Simulation summary

Task: estimate the rev-vdW-DF2 result for a bilayer of GaSe-type Ga2SeTe (Se-Ga-Ga-Te from the bottom) on GaSe-type Ga2SeTe (Te-Ga-Ga-Se from the bottom) midway between AbbA BccB and AbbA CaaC stacking (sites lettered from the bottom, anions in capitals) (remark: not checked against measurements; sensitive to the choice of valence shells).
Answer: ΔE vs. AbbA BccB stacking 18.39 meV per unit cell and vertical distance between the nearest atomic planes of adjacent layers 3.276 angstrom

Q: What does r2SCAN+rVV10 give for a bilayer of GaSe-type Ga2SSe (S-Ga-Ga-Se from the bottom) on GaS midway between AbbA BccB and AbbA CaaC stacking (sites lettered from the bottom, anions in capitals, strained to a common lattice) (remark: not checked against measurements)?
A: The ΔE vs. AbbA BccB stacking is 14.27 meV per unit cell, the vertical distance between the nearest atomic planes of adjacent layers is 3.289 angstrom and the Δφ (electrostatic potential in vacuum, above minus below) is 215.3 mV.

Task: estimate the optB86b-vdW result for a parallel bilayer of GaSe-type InTe midway between AbbA BccB and AbbA CaaC stacking (site letters run upward through the stack, cations lowercase and anions uppercase) (remark: not checked against measurements; sensitive to the choice of valence shells).
Answer: ΔE vs. AbbA BccB stacking 25.51 meV per unit cell and vertical distance between the nearest atomic planes of adjacent layers 3.399 angstrom

Q: What does DFT (LDA) give for a bilayer of GaSe-type GaInS2 (S-Ga-In-S from the bottom) in AbbA AbbA stacking (site letters run upward through the stack, cations lowercase and anions uppercase) (remark: not checked against measurements)?
A: The ΔE vs. AbbA BccB stacking is 63.89 meV per unit cell, the vertical distance between the nearest atomic planes of adjacent layers is 3.645 angstrom and the Δφ (electrostatic potential in vacuum, above minus below) is -710.4 mV.